Compound & Symmetry & Functional & Formation enthalpy [eV atom⁻¹] \\
\hline
Ba2 O7 Zn5 & Pmn2$_{1}$ & r²SCAN & -1.96 \\
Cr1 O6 Rh3 & Pc & r²SCAN & -1.27 \\
ordered In$_{0.75}$Al$_{0.25}$N & Cm & r2SCAN+rVV10 & -0.47 \\
Cd1 Te3 & Im$\bar{3}$m & r2SCAN+rVV10 & -0.19 \\